Computed values

| Crystal | Case | Functional | Remark | Magnetic moment of the Co solute [μB] |
|---|---|---|---|---|
| Co replacing Al at the Σ = 11 (113)[1-10] symmetrical tilt grain boundary in Cu3Au-type Al3Sc | with 0.9 solute atoms per square nanometre | DFT (LDA) | the solute's site lies off the boundary plane; the functionals differ on the solute's moment | 0.00 |
| Co substituting for Al at the Σ5 (210)[001] symmetric tilt grain boundary in CsCl-type NiAl | 5.45 solute atoms per nm² | DFT-PBEsol | - | 1.34 |